First-principles data

Formula & Symmetry & Method & Remark & Formation energy referenced to the P3m1 phases of HfSn2S4Se2 and ZrSn2S4Se2 [meV/atom] \\
\hline
HfZrSn4S8Se4 & Cm & r2SCAN+rVV10 & doubtful: it includes the strain energy of another functional's geometry & 0.023 \\